{"compound": "(101)-oriented alpha-cristobalite SiO2 with 4.9 Q3 Si-OH surface sites per nm²", "system": "band of the Si-O stretch of OH bonded to Si and Zr (one mode per cell) at the reacting site after the step Zr-O-H* + HfCl4 → Zr-O-HfCl3* + HCl (earlier: ZrCl4 binds at O-H and loses Cl as HCl, then H2O replaces the grafted group's Cl with OH, releasing HCl (three times)), cell area 1.6 nm²", "method": "PBEsol", "remark": "such values missed their lab check in r2SCAN+rVV10; the product may have lower forms; less sure, as it couples to atoms that were held", "harmonic wavenumber [cm-1]": 804}
{"compound": "m-hafnium oxide", "system": "complex formed by a W dopant on a Hf site and an Al dopant on a Hf site, lowest formation energy configuration for each q", "method": "DD-r²SCAN", "remark": "not checked against measurements", "relaxation volume (charge 0) [Å³]": -9.0}